Calculated properties

With HSE06 hybrid DFT, we obtain for fluorine interstitial (F_i) in a-In-Ga-Zn-O with In:Ga:Zn = 5:1:6 (remark: a learned potential made the glass; not checked against measurements; a lower hop is often missed; one hop doesn't show how mobile it is) a σ_site of the lowest single-jump barrier for F migration, charge -1 of 0.49 eV.
With HSE06 (relaxed in HSE06), we obtain for interstitial H in amorphous In-Al oxide (In:Al = 2:1) (remark: a learned potential made the glass; not checked against measurements; only 6 of 12 sites gave a value; in r2SCAN it would probably ionise first at most sites; a larger cell would probably lower r2SCAN's barrier at some sites) a site-to-site standard deviation of the minimum single-hop barrier from metal-bound H to a hydroxyl, q = -1 of 0.22 eV.
With HISS, we obtain for F on O's site in amorphous In-Ga-Zn oxide (In:Ga:Zn = 3:1:1) (remark: a learned potential made the glass; not checked against measurements; a lower hop is often missed; one hop doesn't show how mobile it is) a σ_site of the lowest single-jump barrier for F migration, charge +1 of 0.76 eV.
Calculations on an O vacancy occupied by two H in amorphous In-Ga-Zn oxide with In:Ga:Zn = 1:4:1 with r2SCAN meta-GGA (remark: a learned potential made the glass; not checked against measurements) yield a site-to-site standard deviation of the lowest H hopping barrier, metal-to-metal hops, q = 0 of 0.33 eV.
Calculations on O-vacancy defect in a-InGaZnO₄ cooled at 270 K ps⁻¹ with r2SCAN meta-GGA (remark: a learned potential made the glass; not checked against measurements) yield an inter-site standard deviation of the lowest single-step vacancy migration energy, charge +2 of 0.25 eV.
With HSE06 hybrid DFT, we obtain for interstitial O in amorphous In-Zn oxide (In:Zn = 1:5) (remark: a learned potential made the glass; not checked against measurements; it may sooner change its charge at most sites; a lower hop is often missed) a standard deviation over sites of the lowest single-hop barrier (charge -2, the spare oxide ion moves on) of 0.39 eV and a standard deviation over sites of the lowest single-hop barrier (charge 0, the O-O bond passes to another pair of O) of 0.22 eV.
Calculations on a V_O filled by one H in amorphous Sn-Zn-O, Sn:Zn = 2:1 with HISS (remark: a learned potential made the glass; not checked against measurements) yield a site-to-site standard deviation of the lowest H hopping barrier, metal-to-metal hops, q = +1 of 0.29 eV.
With HSE06 hybrid DFT, we obtain for chlorine interstitial (Cl_i) in a-In-Ga-Zn-O with In:Ga:Zn = 4:1:1 (remark: a learned potential made the glass; not checked against measurements; a lower hop is often missed; one hop doesn't show how mobile it is) a σ_site of the lowest single-jump barrier for Cl migration, charge -1 of 0.45 eV.